formula, case, functional, remark, bond dissociation energy at 0 K [eV]
gas-phase dissociation Ta(vinyl)F4 → Ta(vinyl)F3 + F, -, PBE0-D3(BJ)//ωB97X-D3(BJ), not checked against measurements, 5.94
H atom loss from gaseous NH2OH to form H2NO, parent molecule: hydroxylamine, ωB97M-V//ωB97X-D3(BJ), not checked against measurements, 3.15